Computed values

Task: estimate the r²SCAN result for Fe13 Ga3 [Amm2, No. 38] (under an applied pressure of 2.5 GPa).
Answer: magnetic moment 2.09 Bohr magnetons per atom

Q: What does rev-vdW-DF2 give for Br1 I1 [Cmcm, No. 63] (remark: doubtful: it relaxed to a cell whose proportions differ from the given one's by over 8%)?
A: The cell volume per atom is 36.0 Å³/atom.

Task: estimate the SG4 result for Fe2 Pd1 Ti3 [P4/mmm, No. 123].
Answer: DOS within ~0.2 eV of EF 0.673 states/eV per atom, G_VRH 77.13 GPa, Young's modulus E in the Hill approximation 204.0 GPa, elastic modulus C11 359.2 GPa, elastic modulus C12 78.87 GPa and elastic modulus C13 137.8 GPa

Q: What does MACE-MPA-0 (machine-learned potential) give for VCu5 [Cmmm]?
A: The bulk modulus B is 128 GPa.

Q: What does evGW0@r2SCAN give for Ag1 B1 Cd1 Hg1 Se4 [I-4, No. 82] (uniaxial strain ∥ [100]: +1%)?
A: The calculated minimum direct band gap is 0.716 eV.

Q: What does MACE-MPA-0 (machine-learned potential) give for SrHg4Ge3 [P4/mmm]?
A: The wavenumber of the lowest-lying optical phonon at the Brillouin zone centre (negative if imaginary) is 14.33 1/cm.

Q: What does PET-MAD-S 1.6 (machine-learned potential) give for Hf1 Mg1 Rh4 Zn2 [P4/mmm, No. 123]?
A: The formation energy from the elements is -0.72 eV per atom.

Task: estimate the r²SCAN result for In3 Ni1 Rh2 Y3 [P-62m, No. 189].
Answer: formation energy from the elements -0.77 eV per atom

Q: What does r²SCAN give for Ge1 Ti1 Zr1 [P-62m, No. 189]?
A: The unit cell dimension a is 7.309 angstrom, the lattice constant c is 3.634 angstrom, the mass density is 6.273 g/cm^3, the mean nearest-neighbor separation is 2.744 angstrom, the d_min(Zr–first shell) is 2.657 angstrom and the longest Zr–neighbour distance in the first coordination sphere is 2.720 angstrom.

Task: estimate the HSE result for ordered VRhAs0.75P0.25 [Pm, No. 6] (remark: doubtful).
Answer: formation energy from the elements -0.89 eV per atom

Task: estimate the HSE result for Cu1 F6 Ge1 Rb1 [P312, No. 149].
Answer: formation energy from the elements -2.42 eV per atom

Q: What does HSE give for Ag3 Al1 [Pm-3m, No. 221]?
A: The DOS within ~0.2 eV of EF is 0.247 states/eV per atom and the mean Fermi speed is 13.97 10⁵ m/s.